DFT results

Ti3NbZn2 [P4/mmm] was studied in DFT (PBEsol) (remark: without LO-TO splitting), where its highest optical phonon frequency at Γ equals 250 cm⁻¹.
La2Pt4ZnAg3 [C222] (biaxially strained by +1% in the (100) plane) was studied in DFT (PBEsol) (remark: without LO-TO splitting), where its highest optical phonon frequency at Γ equals 183 cm⁻¹.
Within r2SCAN meta-GGA, Fe6Ga2C [P4/mmm] (remark: without LO-TO splitting) is found to have a highest optical phonon frequency at Γ of 650 cm⁻¹.
Within DFT (PBEsol), Ga6P2As3Sb [P-4m2] (biaxially strained by +2% in the (001) plane) (remark: without LO-TO splitting) is found to have a highest optical phonon frequency at Γ of 339 cm⁻¹.
Ta2ZrN3 [Ima2] was studied in DFT (PBEsol) (remark: without LO-TO splitting), where its highest optical phonon frequency at Γ equals 679 cm⁻¹.
Ta2WSiC4 [P3m1] (-1.6% biaxial strain in the (0001) plane) was studied in MACE-MPA-0 (machine-learned potential) (remark: without LO-TO splitting), where its highest optical phonon frequency at Γ equals 604 cm⁻¹.
TaPd2 [Immm] (+3.6% biaxial strain in the (001) plane, other dimensions held) was studied in r2SCAN meta-GGA (remark: without LO-TO splitting), where its highest optical phonon frequency at Γ equals 186 cm⁻¹.
Ba4N2HCl [R-3m] (constrained to the Sr4N2HCl lattice) was studied in HSE06 hybrid DFT (remark: without LO-TO splitting), where its highest optical phonon frequency at Γ equals 954 cm⁻¹.